First-principles data

According to MACE-MPA-0 (machine-learned potential), HfZrCoP (#11) has a volume of 16.3 Å³/atom. According to PBEsol, Al5BN6 (#146) ([0001] axis strained uniaxially by +1.2%) has a computed smallest direct gap of 4.315 eV. According to PBEsol, Na3In3P2 (#47) has a formation energy of 0.08 eV/atom. At the revPBE level, hexagonal HfRuP shows a density of states within about 0.2 eV of the Fermi level of 0.607 states/eV per atom. According to PET-OMat-S (machine-learned potential), ordered Mg0.5Cd0.5CuO2 (#160) has a volume of 13.0 Å³/atom. According to r2SCAN, MnFe2PtNi12 (#166) has a formation energy of -0.13 eV/atom. According to r2SCAN+rVV10, ordered HfSi1.5Ge2.5 (#160) (remark: doubtful: it includes the strain energy of another functional's geometry) has a formation energy of 0.21 eV/atom. According to LDA, OsCo (#221) (lattice fixed to that of FeCo) has a magnetic moment of 0.47 μB/atom. At the r2SCAN+SOC level, AgPbAs (#131) (pressurized to 1.5 GPa) shows a density of states within about 0.2 eV of the Fermi level of 0.243 states/eV per atom. According to PBEsol, ordered Sn0.25Si0.75 (#156) has an elastic constant C44 of 35.93 GPa. At the LDA level, CdZnTe2 (R3m) (+2% biaxial strain in the (0001) plane, other dimensions held) (remark: without LO-TO splitting) shows a highest zone-center phonon of 176 cm-1. According to PBE, IrPdGe (P4/nmm) has a density of states within about 0.2 eV of the Fermi level of 0.699 states/eV per atom, a Drude plasma energy (mean over directions) of 4.409 eV, a Drude plasma energy (in the basal plane) of 4.683 eV, a Drude plasma energy (along c) of 3.802 eV, a resistivity times mean free path, ρλ (mean over directions) of 10.89 10⁻¹⁶ Ω m² and a resistivity times mean free path, ρλ (in the basal plane) of 10.06 10⁻¹⁶ Ω m². According to revTPSS, PdPt3Si4 (I4mm) has a density of states within about 0.2 eV of the Fermi level of 0.161 states/eV per atom. At the LDA level, Ru4N3 (#139) (remark: doubtful: it includes the strain energy of another functional's geometry) shows a formation energy of 0.17 eV/atom. At the PBE+D3(BJ) level, HfPtSe4 (#10) ((100)-plane biaxial strain: -3%) shows a volume of 21.6 Å³/atom. At the r2SCAN level, CsCl-type RuHf (remark: doubtful) shows an elastic constant C11 of 415.1 GPa, a Poisson's ratio (Hill average) of 0.280 and a longitudinal speed of sound in a polycrystal of 5.086 km/s.